Simulation summary

Task: estimate the PET-OMAD-S (machine-learned potential) result for cubic BSb.
Answer: theoretical Vickers hardness (H$_{v}$, empirical model) 10.72 GPa, v$_{L}$ (polycrystal) 5.600 km/s, polycrystalline transverse sound velocity 3.390 km/s and θ$_{D}$ from elastic constants 427.1 K